{"formula": "CoPt₂Ni", "sg": "#47", "xc": "PET-OMat-S (machine-learned potential)", "volume [Å³ per atom]": 13}
{"formula": "AsP", "sg": "#5", "case": "2D sheet, 1 layer", "xc": "r2SCAN+D3(BJ)", "electron affinity [eV]": 3.9}
{"formula": "Sc₄AlN₅", "sg": "#87", "case": "(110) facet, 4.9 Å film", "xc": "PBEsol", "electron affinity [eV]": 2.1}
{"formula": "BiSbTe₃", "sg": "#160", "case": "2D sheet, 2 layers", "xc": "MACE-MPA-0+D3(BJ) (machine-learned potential)", "cleavage energy [J/m²]": 0.5}
{"formula": "ScInSi₂O₇", "sg": "#5", "case": "point defect Cd(In), 1 in 4", "xc": "PBEsol", "net spin moment of the cell [μB]": 1, "largest spin moment on one atom [μB]": 0.115}
{"formula": "double perovskite MgLa₂TiO₆", "case": "(010) facet, 8.4 Å film", "xc": "revPBE", "electron affinity [eV]": 2.5}
{"formula": "Au₃Cu", "sg": "#123", "case": "(110) facet, 6.1 Å film", "xc": "rev-vdW-DF2", "density of states within about 0.2 eV of the Fermi level [states/eV per atom]": 0.362}
{"formula": "hcp Tb", "sg": "P63/mmc", "case": "(0001) surface, 5.6 Å film", "xc": "PBEsol", "calculated band gap [eV]": 0.0, "measured": "bulk Tb (P63/mmc): band gap 0 eV (a metal, no gap)"}
{"formula": "GaAlSb₂", "sg": "#160", "xc": "PET-OMAD-S+D3(BJ) (machine-learned potential)", "energy of formation [eV per atom]": 0.0}
{"formula": "ZrO2", "sg": "P42/nmc", "case": "(100) surface, 9.0 Å film", "xc": "RPBE", "calculated smallest direct gap [eV]": 2.958, "measured": "ZrO2 (tetragonal, P42/nmc): smallest direct gap 5.87 eV (film, nanostructure, 5 nm layers in Al2O3 nanolaminate, Al2O3 absorption subtracted, optical transmission and reflection)"}
{"formula": "Cd₃Hg₂S₃Se₂", "sg": "#160", "case": "(112̄0) facet, 6.4 Å film", "xc": "r2SCAN", "calculated smallest direct gap [eV]": 1.524}
{"formula": "InGaAl₂SbAs₃", "sg": "#6", "case": "point defect Te(Sb), 1 in 4", "xc": "RPBE", "remark": "doubtful: it includes the strain energy of another functional's geometry", "substitution energy [eV]": -0.1}